formula, space group, system, method, remark, ΔE_sub [eV]
Zr2CuS4, I4_1/amd, "cadmium-for-copper substitution (CdCu), on 1 of 4 sublattice sites", HSE06, doubtful: it includes the strain energy of another functional's geometry, 0.5
Ca4Pd3Sb8, P-4m2, "cadmium-for-palladium substitution (CdPd) (site 2 of 3), on 1 of 6 sublattice sites", PBEsol, -, 1.1
Ti3AlC, Pm-3m, "zirconium-for-titanium substitution (ZrTi), on 1 of 24 sublattice sites", BEEF-vdW, -, 0.4
β-tungsten disilicide, -, "molybdenum-for-silicon substitution (MoSi), on 1 of 18 sublattice sites", r²SCAN, -, 2.5